DFT results

CCSD(T)//ωB97X-D3(BJ) run on gas-phase oxidative addition Ir(MeCp) + H2O → IrH(MeCp)(OH) (remark: the same calculation in ωB97M-V missed its lab check on activation energies; strong spin-orbit coupling is left out; its basis overbinds saddles with such heavy atoms, so the barrier is probably too low) finished: activation enthalpy at 298 K (from separated reactants, singlet path) = -72.4 kJ/mol
LDA on r²SCAN+rVV10 geometries run on a shorted capacitor of wurtzite Al0.75Sc0.25N (0001) between Cr(111) electrodes, 8 cation planes thick, ordered alloy with zigzag chains of the rarer cation, bcc Cr strained to fit the film, abrupt single-domain model (remark: the same calculation in HSE06 missed its lab check; the electrode is strained by up to 7.1%; an electrode reconstructed; sensitive to spin) finished: electron barrier (interface that the polarization points away from) = 1.33 eV, electron barrier (interface that the polarization points toward) = 1.37 eV, hole barrier (interface that the polarization points away from) = 2.11 eV, hole barrier (interface that the polarization points toward) = 2.08 eV
DFT (r2SCAN) run on low-density amorphous InGaZnO4 (5.53 g/cm³), O atom (bonded to 2 Ga and 1 Zn; 2.81 Å from the defect) at an O vacancy holding one H (charge +1; as H on metal; the missing O was bonded to 1 In and 2 Ga; nearest metals Ga at 1.7 Å, In at 2.2 Å, Ga at 2.5 Å, Zn at 3.0 Å and Ga at 3.5 Å) (remark: such values missed their lab check; a learned potential made the glass) finished: quadrupole coupling C_Q of ¹⁷O = 4.80 MHz, field-gradient asymmetry η = 0.35
hybrid DFT (HSE06) run on α-molybdenum ditelluride, F interstitial defect (F_i) (remark: a lower state may be missing; this method missed its lab check) finished: highest stable charge = 1 e, lowest stable charge = -1 e
r²SCAN+rVV10 run on t-phase ZrO2 (P42/nmc) doped with 12.5% Gd (cation-site basis) and 6.25% F (anion-site basis), relaxed lattice parameters and positions (zero stress), one Zr28Gd4O60F4 SQS, no configurational averaging (remark: not checked against measurements) finished: Hill bulk modulus = 184 GPa, Hill shear modulus = 63 GPa
DFT (r2SCAN) run on amorphous In-Ga-Zn oxide (In:Ga:Zn = 1:3:6), Ga atom (neighbours O at 1.83, 1.92, 1.92 and 2.12 Å; nearest metal In at 2.94 Å; 1.5 Å from the defect) at an O vacancy (charge +1; the missing O was bonded to 2 Ga and 1 Zn; nearest metals Ga at 1.5 Å, Ga at 1.6 Å, Zn at 3.0 Å, Zn at 3.1 Å and Zn at 3.5 Å) (remark: a learned potential made the glass; this form is never the stable one in HSE06) finished: net s spin on the atom (in its PAW sphere) = 0.033 electrons, net p spin on the atom (in its PAW sphere) = 0.033 electrons, net d spin on the atom (in its PAW sphere) = 0.011 electrons
r²SCAN-D4//ωB97X-D3(BJ) run on gas-phase dissociative electron attachment e⁻ + IrCp(CO)(NCMe) → IrCp(CO)⁻ + MeCN, NCMe: acetonitrile (remark: not checked against measurements) finished: thermochemical threshold energy at 0 K = 0.08 eV
DFT (r2SCAN) run on excess Sb atom in non-crystalline SiO2, in the +1 charge state, mean over the most stable site of each cell (remark: this method missed its lab check; a learned potential made the glass) finished: distance from Sb to its nearest atom = 2.24 Å
DLPNO-CCSD(T)/CBS//B3LYP-D4 plus ωB97M-V/SMD solvation run on aqueous cleavage of the Si-B bond of SiH2(OH)-BH3⁻ (a cluster model of boron-doped silicon) by HF, explicit solvation by 3 extra waters, 1 molar etchant, direct channel, not via an adduct (remark: this method missed its lab check; the change with temperature is unreliable) finished: log10 of the Eyring rate per bond in s⁻¹ (80 °C, 1 mol/L of etchant) = -0.5
transition-state theory on HSE06-D3(BJ)//r²SCAN+rVV10 run on bare Si(001)-2×1 surface with one P atom buried just below the reaction site, reaction GeH4(g) → GeH3* + H* (dissociative adsorption) at the two atoms of one dimer (bare Si and bare Si), 2.36 nm² simulation cell (remark: r2SCAN+rVV10 missed its lab check on barriers; its electronic state is in doubt) finished: log10 of the rate constant of crossing the barrier in s⁻¹ (from the adsorbed state, 800 °C) = 10.9, log10 of the rate constant of crossing the barrier in s⁻¹ (from the adsorbed state, 1000 °C) = 11.1
ωB97M-V//ωB97X-D3(BJ) run on reaction Ir(CO)2(NO)(g) + e⁻ → Ir(CO)2⁻(g) + NO(g) (remark: not checked against measurements) finished: thermochemical threshold energy at 0 K = 0.07 eV
rev-vdW-DF2 run on the reaction Rh(CH2CHCH2)3* → Rh(CH2CHCH2)2* + CH2CHCH2* on Rh(111) precovered with 5.1 O per nm², 1.57 nm² cell (remark: this method missed its lab check on clean surfaces' barriers; any barrier to entering the layer is left out; only an estimate, as no saddle converged) finished: energy of the transition state relative to the gas-phase reactant = -0.79 eV
harmonic transition-state theory on r²SCAN+rVV10//rev-vdW-DF2 run on elementary step Mo(NH)Cl3* + H* → Mo(NH)Cl2* + HCl* on β-Mo2N(001) with mixed Mo/N termination (remark: the same calculation in rev-vdW-DF2 missed its lab check on barriers; the program warned about an electronic state; the saddle is mainly another motion than the bond's breaking) finished: log10 of the forward rate constant in s⁻¹ (200 °C, per site at unit coverages) = -17.0, log10 of the forward rate constant in s⁻¹ (300 °C, per site at unit coverages) = -11.5, log10 of the forward rate constant in s⁻¹ (400 °C, per site at unit coverages) = -7.6, log10 of the backward rate constant in s⁻¹ (300 °C, per site at unit coverages) = 6.3
ωB97X-D3(BJ) run on post-reactive complex for GaF3 + SiH2Cl2 → GaHF2 + SiHCl2F (ligand exchange, gas phase), singlet spin state finished: Si-F distance (bond that the reaction forms) = 1.64 Å, Si-F Mayer bond order (bond that the reaction forms) = 0.93
PBE0-D3(BJ) run on gaseous ReF5 finished: shortest Re-F distance (centre to ligand) = 1.805 Å, longest Re-F distance (centre to ligand) = 1.891 Å, intrinsic atomic orbital charge on the central Re = 2.25 e, Bader charge on the central Re = 2.90 e
r²SCAN+rVV10 run on NH2/NH-terminated amorphous Si3N4 (4.3 NH2/nm², 4.3 NH/nm²), reaction [C4H10N]H* + RuO4 → [C4H10N]ORuO2(OH)* at a full inhibitor layer of butylamine (bound by BuNH2 → C4H11N*; 1.7 per nm²), 1.16 nm² periodic slab model (remark: not checked against measurements; its edge-sharing tetrahedra may be unusually reactive; one patch of a glass that a learned potential made; the adsorbed precursor is ionized, so this holds only at about one per cell; the slab has a lower form) finished: activation barrier (from the adsorbed state) = 0.98 eV